DFT results

Within HSE06@PBE, an atomically thin sheet of monoclinic InTeI (No. 14) (layer count 1) is found to have a calculated band gap of 2.77 eV.
tetragonal Ni4MgCaO8 (No. 82) was studied in r2SCAN0, where its calculated band gap equals 2.83 eV.
Within PBE0@PBE, K2S3 (Cmc21) is found to have a calculated band gap of 3.05 eV.
trigonal InAl5As6 (No. 157) was studied in DFT-PBEsol, where its calculated band gap equals 1.46 eV.
Within HSE06@PBE, the (001) surface of HAlO2 (Pa-3) (9.5 Å film) is found to have a calculated band gap of 6.00 eV.
The (11-20) surface of ZnSnTe3 (R3m) (8.4 Å film) was studied in DFT-PBEsol (remark: doubtful: the gap is so narrow that the bands may be crossed or inverted), where its calculated band gap equals 0.03 eV.
Within hybrid DFT (HSE06), the (11-20) face of rhombohedral MgSrSeTe (No. 160) (film thickness 6.5 Å) is found to have a calculated band gap of 2.52 eV.
Within AM05, the (11-20) surface of wurtzite AlN (P63mc) (4.7 Å film) is found to have a calculated band gap of 2.18 eV. As measured, bulk AlN (P63mc) has a band gap of 6.1 eV (direct).
Within HSE06@PBE, an atomically thin sheet of monoclinic BiSbSeTe2 (No. 6) (2 ML) is found to have a calculated band gap of 0.73 eV.
tetragonal ordered Ga0.8Al0.1In0.1As (No. 81) was studied in HSE06@PBE, where its calculated band gap equals 1.17 eV.
Within DFT-PBEsol, the (010) face of orthorhombic Sr2Si (film thickness 5.2 Å) is found to have a calculated band gap of 0.00 eV.
The (010) face of monoclinic ordered Ga0.4Al0.6P0.4As0.6 (No. 8) (film thickness 7.9 Å) was studied in HSE06@PBE, where its calculated band gap equals 1.88 eV.
monoclinic Ga4P2NAs (No. 6) was studied in revPBE+D3, where its calculated band gap equals 0.00 eV.
monoclinic Mo2WS3Se3 (No. 8) was studied in HSE06@PBE, where its calculated band gap equals 1.21 eV.
Within DFT (LDA), the (100) face of tetragonal IrRuO4 (No. 113) (film thickness 6.7 Å) is found to have a calculated band gap of 0.00 eV.
Within HSE06@PBE, monoclinic ordered W0.25Mo0.75Se0.25S1.25Te0.5 (No. 6) is found to have a calculated band gap of 0.96 eV.
Within PBE+D3(BJ), orthorhombic ZnCdGeO4 (No. 51) is found to have a calculated band gap of 0.57 eV.
The (100) face of tetragonal AlNiCo2 (No. 139) (film thickness 3.5 Å) was studied in DFT-PBE, where its calculated band gap equals 0.00 eV.
The (100) face of orthorhombic ordered Hf0.5Zr0.5O2 (No. 59) (film thickness 5.4 Å) was studied in PBE0@PBE, where its calculated band gap equals 5.06 eV.
Within HSE06@PBE, the (010) face of orthorhombic ordered Ge0.125Si0.875 (No. 35) (H-terminated 19.0 Å slab) is found to have a calculated band gap of 0.99 eV.
Within hybrid DFT (HSE06), a slab model of the (001) surface of WZnO4 (≈7-Å-thick layer) is found to have a calculated band gap of 3.45 eV.
The (11-20) face of rhombohedral ordered CdS0.5Se0.5 (No. 160) (film thickness 8.4 Å) was studied in HSE06@PBE, where its calculated band gap equals 2.36 eV.
YPt5 (P6/mmm) was studied in DFT-PBEsol, where its calculated band gap equals 0.00 eV.
Within hybrid DFT (HSE06), a slab model of the (11-20) surface of SbAs (≈10 Å thick, Sb → P substitution at the outermost Sb sites) (remark: doubtful: the step to a band edge, which was taken from another method's bands, may not hold here) is found to have a calculated band gap of 0.00 eV.